DFT results

At the LAK on r²SCAN geometries level, an In atom (bonded to 5 O; 2.97 Å from the defect) at an O vacancy holding one H (charge -1; as H on metal; the missing O was bonded to 4 In; nearest metals In at 1.9 Å, In at 2.0 Å, In at 2.5 Å, In at 2.7 Å and Ga at 3.6 Å) in low-density non-crystalline InGaZnO4 (mass density 5.53 g/cm³) (remark: such values missed their lab check, which had only other elements; a learned potential made the glass; metals trap two of the electrons, and in HSE06 such forms are almost never as stable as charge +1; includes a lasting rearrangement of the glass; the sign means little, as η is near 1) shows a quadrupole coupling constant C_Q of ¹¹⁵In of -287 MHz.
According to LAK on r²SCAN geometries, an In atom (bonded to 5 O; 2.91 Å from the defect) at interstitial H (charge +1; as a hydroxyl; nearest metals Ga at 2.5 Å, In at 2.7 Å, Zn at 2.7 Å, In at 2.9 Å and Ga at 2.9 Å) in amorphous phase of In-Ga-Zn-O with 1:2:1 cation stoichiometry (remark: such values missed their lab check, which had only other elements; a learned potential made the glass) has a quadrupole coupling constant C_Q of ¹¹⁵In of 170 MHz.
According to LAK on r²SCAN geometries, an In atom (neighbours O at 2.10, 2.10, 2.13, 2.22 and 2.23 Å; H at 2.02 Å; nearest metal Zn at 3.26 Å; 2.02 Å from the defect) at interstitial H (charge -1; as H on metal; nearest metals In at 2.0 Å, In at 2.0 Å, Zn at 2.4 Å, Zn at 2.8 Å and In at 3.6 Å) in amorphous phase of In-Ga-Zn-O with 5:1:3 cation stoichiometry (remark: such values missed their lab check, which had only other elements; a learned potential made the glass; usually not the lowest form at this charge) has a quadrupole coupling constant C_Q of ¹¹⁵In of 116 MHz and an asymmetry parameter of the nuclear quadrupole interaction of 0.75.
According to HSE06 on r²SCAN geometries, an In atom (bonded to 5 O at 2.05 to 2.25 Å) in amorphous phase of In-Ga-Zn-O with 1:3:6 cation stoichiometry (defect-free quenched configuration #2) (remark: such values missed their lab check, which had only other elements; a learned potential made the glass; the sign means little, as η is near 1) has a quadrupole coupling constant C_Q of ¹¹⁵In of -188 MHz.